formula; space group; case; theory; result
hexagonal Ni3GeTe2; P6_3/mmc; -; r²SCAN; "phonon-limited resistivity at 300 K along the best direction 22.81 μΩ cm; ratio of the highest to the lowest resistivity by direction 6.83; phonon-limited resistivity at 77 K by Ziman's formula in r2SCAN 5.91 μΩ cm; rise of the phonon-limited resistivity with temperature at 300 K in r2SCAN 0.353 % per K; Drude lifetime of the electrons at 300 K in r2SCAN 10.6 fs; plasma energy in r2SCAN 3.81 eV"
rhombohedral CaLa2Si2S2; R-3m; -; GGA-PBEsol; "phonon-limited resistivity at 300 K along the best direction 20.97 μΩ cm; ratio of the highest to the lowest resistivity by direction 232.53; phonon-limited resistivity at 77 K by Ziman's formula 3.70 μΩ cm; rise of the phonon-limited resistivity with temperature at 300 K 0.400 % per K; Drude lifetime of the electrons at 300 K 13.2 fs; plasma energy in PBEsol 3.43 eV"
tetragonal MnNi2Pt; P4/mmm; -; GGA-PBEsol; "phonon-limited resistivity at 300 K along the best direction 7.32 μΩ cm; mean spin polarisation of a current that phonons alone scatter 47 %; size of the mean spin polarisation of a current that phonons alone scatter 47 %; largest spin polarisation along any direction of a current that phonons alone scatter 50 %"
Sc4AsSe3; I4/mmm; -; r²SCAN; phonon-limited resistivity at 300 K along the best direction 22.26 μΩ cm
orthorhombic Co2Pt; Cmcm; -; GGA-PBEsol; "phonon-limited resistivity at 300 K along the best direction 3.36 μΩ cm; mean spin polarisation of a current that phonons alone scatter 86 %; size of the mean spin polarisation of a current that phonons alone scatter 86 %; largest spin polarisation along any direction of a current that phonons alone scatter 91 %"
orthorhombic GdFeNi2Cu2; Cmmm; -; GGA-PBEsol; "phonon-limited resistivity at 300 K along the best direction 10.37 μΩ cm; mean spin polarisation of a current that phonons alone scatter -59 %; size of the mean spin polarisation of a current that phonons alone scatter 59 %; largest spin polarisation along any direction of a current that phonons alone scatter 80 %"
rhombohedral Sn5Sb6; R-3m; -; GGA-PBEsol; "phonon-limited resistivity at 300 K along the best direction 15.08 μΩ cm; ratio of the highest to the lowest resistivity by direction 1.49; phonon-limited resistivity at 77 K by Ziman's formula 3.48 μΩ cm; rise of the phonon-limited resistivity with temperature at 300 K 0.345 % per K; Drude lifetime of the electrons at 300 K 7.9 fs; plasma energy in PBEsol 6.05 eV"
HfZrO; P21/c; -; r²SCAN; phonon-limited resistivity at 300 K along the best direction 30.80 μΩ cm
hexagonal Ti2SiN; P6_3/mmc; -; GGA-PBEsol; "phonon-limited resistivity at 300 K along the best direction 8.79 μΩ cm; ratio of the highest to the lowest resistivity by direction 4.65; phonon-limited resistivity at 77 K by Ziman's formula 0.93 μΩ cm; rise of the phonon-limited resistivity with temperature at 300 K 0.444 % per K; Drude lifetime of the electrons at 300 K 17.5 fs; plasma energy in PBEsol 4.85 eV"
orthorhombic ScHfB4; Pmma; -; GGA-PBEsol; "phonon-limited resistivity at 300 K along the best direction 8.18 μΩ cm; ratio of the highest to the lowest resistivity by direction 1.25; phonon-limited resistivity at 77 K by Ziman's formula 0.40 μΩ cm; rise of the phonon-limited resistivity with temperature at 300 K 0.545 % per K; Drude lifetime of the electrons at 300 K 26.0 fs; plasma energy in PBEsol 4.47 eV"
tetragonal Ir2FeSn; P4/mmm; -; GGA-PBEsol; "phonon-limited resistivity at 300 K along the best direction 43.18 μΩ cm; size of the mean spin polarisation of a current that phonons alone scatter 0.00 %; largest spin polarisation along any direction of a current that phonons alone scatter 0.00 %"
rhombohedral Na3Sc2Se3; R-3m; spin-orbit: if heavy; r²SCAN; "phonon-limited resistivity at 300 K along the best direction 17.32 μΩ cm; ratio of the highest to the lowest resistivity by direction 11.98; phonon-limited resistivity at 77 K by Ziman's formula in r2SCAN, with any correction for spin-orbit coupling 4.01 μΩ cm; rise of the phonon-limited resistivity with temperature at 300 K in r2SCAN, with any correction for spin-orbit coupling 0.359 % per K; Drude lifetime of the electrons at 300 K in r2SCAN, with any correction for spin-orbit coupling 19.1 fs; plasma energy in r2SCAN, with any correction for spin-orbit coupling 3.21 eV"
orthorhombic FeCoNiCu; Pmmm; -; GGA-PBEsol; "phonon-limited resistivity at 300 K along the best direction 2.88 μΩ cm; mean spin polarisation of a current that phonons alone scatter 92 %; size of the mean spin polarisation of a current that phonons alone scatter 92 %; largest spin polarisation along any direction of a current that phonons alone scatter 95 %"
CoNi2Pd; P4/mmm; -; GGA-PBEsol; "phonon-limited resistivity at 300 K along the best direction 2.32 μΩ cm; mean spin polarisation of a current that phonons alone scatter 88 %; size of the mean spin polarisation of a current that phonons alone scatter 88 %; largest spin polarisation along any direction of a current that phonons alone scatter 89 %"
TmOs2; P63/mmc; -; r²SCAN; phonon-limited resistivity at 300 K along the best direction 53.57 μΩ cm
rhombohedral Ca4LaN3; R-3m; spin-orbit: if heavy; r²SCAN; "phonon-limited resistivity at 300 K along the best direction 9.68 μΩ cm; ratio of the highest to the lowest resistivity by direction 60.65; phonon-limited resistivity at 77 K by Ziman's formula in r2SCAN, with any correction for spin-orbit coupling 1.30 μΩ cm; rise of the phonon-limited resistivity with temperature at 300 K in r2SCAN, with any correction for spin-orbit coupling 0.405 % per K; Drude lifetime of the electrons at 300 K in r2SCAN, with any correction for spin-orbit coupling 56.4 fs; plasma energy in r2SCAN, with any correction for spin-orbit coupling 2.46 eV"
orthorhombic Sc4Si3Se; Cmcm; spin-orbit: if heavy; r²SCAN; "phonon-limited resistivity at 300 K along the best direction 14.94 μΩ cm; ratio of the highest to the lowest resistivity by direction 8.20; phonon-limited resistivity at 77 K by Ziman's formula in r2SCAN, with any correction for spin-orbit coupling 3.21 μΩ cm; rise of the phonon-limited resistivity with temperature at 300 K in r2SCAN, with any correction for spin-orbit coupling 0.396 % per K; Drude lifetime of the electrons at 300 K in r2SCAN, with any correction for spin-orbit coupling 15.6 fs; plasma energy in r2SCAN, with any correction for spin-orbit coupling 3.11 eV"
orthorhombic TiGaSi; Cmcm; spin-orbit: if heavy; r²SCAN; "phonon-limited resistivity at 300 K along the best direction 16.39 μΩ cm; ratio of the highest to the lowest resistivity by direction 1.94; phonon-limited resistivity at 77 K by Ziman's formula in r2SCAN, with any correction for spin-orbit coupling 2.06 μΩ cm; rise of the phonon-limited resistivity with temperature at 300 K in r2SCAN, with any correction for spin-orbit coupling 0.394 % per K; Drude lifetime of the electrons at 300 K in r2SCAN, with any correction for spin-orbit coupling 11.8 fs; plasma energy in r2SCAN, with any correction for spin-orbit coupling 4.55 eV"
CsCl-type CaPd; Pm-3m; -; GGA-PBEsol; "phonon-limited resistivity at 300 K along the best direction 7.67 μΩ cm; ratio of the highest to the lowest resistivity by direction 1.00; phonon-limited resistivity at 77 K by Ziman's formula 1.63 μΩ cm; rise of the phonon-limited resistivity with temperature at 300 K 0.345 % per K; Drude lifetime of the electrons at 300 K 28.2 fs; plasma energy in PBEsol 4.75 eV"
L12 Ni3Pt; Pm-3m; -; GGA-PBEsol; "phonon-limited resistivity at 300 K along the best direction 3.70 μΩ cm; mean spin polarisation of a current that phonons alone scatter 67 %; size of the mean spin polarisation of a current that phonons alone scatter 67 %; largest spin polarisation along any direction of a current that phonons alone scatter 67 %"
tetragonal Zr5Si4O2S4; I4mm; spin-orbit: if heavy; r²SCAN; "phonon-limited resistivity at 300 K along the best direction 26.43 μΩ cm; ratio of the highest to the lowest resistivity by direction 179.13; phonon-limited resistivity at 77 K by Ziman's formula in r2SCAN, with any correction for spin-orbit coupling 3.30 μΩ cm; rise of the phonon-limited resistivity with temperature at 300 K in r2SCAN, with any correction for spin-orbit coupling 0.414 % per K; Drude lifetime of the electrons at 300 K in r2SCAN, with any correction for spin-orbit coupling 21.1 fs; plasma energy in r2SCAN, with any correction for spin-orbit coupling 2.42 eV"
cubic Co3Cu; Pm-3m; -; GGA-PBEsol; "phonon-limited resistivity at 300 K along the best direction 3.24 μΩ cm; mean spin polarisation of a current that phonons alone scatter 87 %; size of the mean spin polarisation of a current that phonons alone scatter 87 %; largest spin polarisation along any direction of a current that phonons alone scatter 87 %"
tetragonal WPd4; I4/m; -; r²SCAN; "phonon-limited resistivity at 300 K along the best direction 22.16 μΩ cm; ratio of the highest to the lowest resistivity by direction 1.29; phonon-limited resistivity at 77 K by Ziman's formula in r2SCAN 4.27 μΩ cm; rise of the phonon-limited resistivity with temperature at 300 K in r2SCAN 0.358 % per K; Drude lifetime of the electrons at 300 K in r2SCAN 12.2 fs; plasma energy in r2SCAN 3.93 eV"
trigonal Ca4Sc3N5; P-3m1; -; r²SCAN; phonon-limited resistivity at 300 K along the best direction 3.86 μΩ cm